Computed values

Formula; Symmetry; System; Theory; Remark; Result
Si2GeN4(010) slab; P21/m; 5.9 Å film; HSE06@PBE; -; conduction band minimum below the vacuum level 4.0 eV
CaNi4PbSi2; P-6m2; Pt substituting for Ni (7-fold site), 1 in 16; PET-OMat-S (machine-learned potential); -; substitution energy -0.5 eV
MgCo2S4; Fd-3m; P substituting for S, 1 in 16; MACE-MPA-0 (machine-learned potential); -; substitution energy 0.6 eV
CuPt-ordered In0.5Ga0.5Sb(11-20) slab; -; 11.2 Å film; r2SCAN+D4; -; ionization potential 4.7 eV
cobalt platinum silicide CoPtSi4; R-3m; Ni(Co) defect, 1 in 4; DFT-PBE; -; "lattice parameter a 3.916 angstrom; c 19.77 angstrom; mean distance between the dopant and its 8 nearest neighbours 2.382 angstrom; relative variation of the volume per atom 0.610 %"
TiSn3O8; P3m1; -; DFT-PBEsol; -; "crystallographic density Dx 2.666 g/cc; ⟨dNN⟩ 1.862 angstrom; lattice parameter a 6.168 angstrom; c 10.06 angstrom; average bond length from Sn to its 4 closest atoms 1.917 angstrom"
cesium hafnium sulfide Cs2HfS3; P21/m; -; DFT-PBEsol; -; electron band mass 0.71 mₑ
ordered CsCl0.5Br0.5(10-10) slab; R-3m; 8.9 Å film; DFT-PBEsol; -; computed minimum direct band gap 3.257 eV
Fe6AlInC2; Fm-3m; -; SevenNet-l3i5 (machine-learned potential); -; "Hill shear modulus 70.29 GPa; VRH-averaged elastic modulus E 191.9 GPa; maximum zone-centre phonon frequency ω_max of the modelled cell 740.0 1/cm; enthalpy of mixing ΔH_mix from the Pm-3m end members Fe3AlC and Fe3InC 2.563 meV/atom; Poisson's ratio (Hill) 0.365; polycrystalline longitudinal elastic wave velocity vl 6.625 km/s"
α-germanium(111) slab; -; 16.4 Å film, hydrogen-capped; DFT-PBE; -; ionization potential 4.3 eV
ordered In0.5Ga0.5S; P63mc; -; rVV10; without LO-TO splitting; highest optical phonon frequency at Γ 308 1/cm
InGa3SeS3; P3m1; P(Se) defect, 1 in 4; PBE0+D3(BJ); -; computed HOMO-LUMO gap 0.000 eV
In5GaN6; P3m1; neutral N vacancy (site 2 of 6), 36-atom cell; DFT-PBE; -; "average outward displacement of the defect's nearest neighbors -0.065 angstrom; maximum host-atom displacement 0.098 angstrom"
Bi2Ti4O11; C2/m; Sb substituting for Bi, 1 in 4; DFT-PBE; -; "lattice parameter a 14.96 angstrom; cell length b 3.787 angstrom; c 10.38 angstrom; mean distance between the dopant and its 5 nearest neighbours 2.366 angstrom; relative variation of the volume per atom 0.539 %"
In5P4As; I-4m2; -; DFT-PBE; -; "C33 83.20 GPa; C44 39.29 GPa; Poisson's ratio (Hill) 0.277; theoretical Vickers hardness (Hv, empirical model) 4.521 GPa; polycrystalline longitudinal elastic wave velocity vl 4.520 km/s; polycrystalline shear wave velocity 2.512 km/s"
Zr2CN; R-3m; -; DFT-PBEsol; -; mean density of states in a window of roughly ±0.4 eV centred on EF 0.248 states/eV per atom